Task: estimate the r²SCAN+rVV10 result for amorphous Si oxynitride with 17% N (remark: a learned potential made the glass).
Answer: density 2.413 g/cm³, Young's modulus 99.0 GPa, mean coordination of the cations 3.98, mean bond length 1.646 Å and formation energy -2.57 eV/atom

Task: estimate the r²SCAN+rVV10 result for a-AsSe (atomic ratio As:Se = 16:84) (remark: a learned potential made the glass).
Answer: density 4.294 g/cm³, Young's modulus 13.5 GPa and mean coordination 2.15

Q: What does r²SCAN+rVV10 give for a-GeTeSe (atomic ratio Ge:Te:Se = 26:40:34) (remark: a learned potential made the glass)?
A: The density is 4.841 g/cm³, the Young's modulus is 17.2 GPa, the mean coordination is 2.55, the mean bond length is 2.526 Å and the formation energy is -0.0688 eV/atom.

Task: estimate the r²SCAN+rVV10 result for a-Si–Na–B–O (24.3 at.% Si, 13.4 at.% Na, 2.8 at.% B and 59.5 at.% O) (remark: a learned potential made the glass).
Answer: density 2.359 g/cm³, Young's modulus 49.9 GPa, mean coordination of the cations 4.24, mean bond length 1.907 Å and formation energy -2.77 eV/atom

Task: estimate the r²SCAN+rVV10 result for a-In–Sn–Zn–O (21 at.% In, 11.7 at.% Sn, 6.2 at.% Zn and 61.1 at.% O) (remark: a learned potential made the glass).
Answer: density 6.615 g/cm³, Young's modulus 114 GPa, mean coordination of the cations 5.53, mean bond length 2.109 Å and formation energy -1.75 eV/atom

Q: What does r2SCAN give for MoNiCoB amorphous alloy (atomic ratio Mo:Ni:Co:B = 55:17:11:17) (remark: a learned potential made the glass)?
A: The density is 9.287 g/cm³, the mean coordination is 12.2, the mean bond length is 2.629 Å and the formation energy is 0.0797 eV/atom.

Task: estimate the r²SCAN+rVV10 result for amorphous Sn63Ge27Zn10 oxide (remark: a learned potential made the glass).
Answer: density 5.979 g/cm³, Young's modulus 106 GPa, mean coordination of the cations 5.37, mean bond length 2.002 Å and formation energy -1.70 eV/atom

Task: estimate the r2SCAN result for FeZrSiB amorphous alloy (atomic ratio Fe:Zr:Si:B = 67:7:11:15) (remark: a learned potential made the glass).
Answer: density 6.929 g/cm³, mean coordination 11.9, mean bond length 2.536 Å and formation energy -0.0775 eV/atom

Q: What does r2SCAN give for FeSiB amorphous alloy (atomic ratio Fe:Si:B = 67:9:24) (remark: a learned potential made the glass)?
A: The density is 6.922 g/cm³, the mean coordination is 11.9, the mean bond length is 2.436 Å and the formation energy is -0.0452 eV/atom.

Q: What does r²SCAN+rVV10 give for a-Sn–Zn–O (25.1 at.% Sn, 12.4 at.% Zn and 62.5 at.% O) (remark: a learned potential made the glass)?
A: The density is 6.313 g/cm³, the Young's modulus is 118 GPa, the mean coordination of the cations is 5.33, the mean bond length is 2.045 Å and the formation energy is -1.70 eV/atom.

Task: estimate the r²SCAN+rVV10 result for a-Hf–Al–O (29.4 at.% Hf, 4.8 at.% Al and 65.9 at.% O) (remark: a learned potential made the glass).
Answer: density 8.807 g/cm³, Young's modulus 154 GPa, mean coordination of the cations 6.18, mean bond length 2.078 Å and formation energy -3.67 eV/atom

Task: estimate the r2SCAN result for a-ZrN (atomic ratio Zr:N = 67:33) (remark: a learned potential made the glass).
Answer: density 6.498 g/cm³, mean coordination 10.5, mean bond length 2.874 Å and formation energy -1.06 eV/atom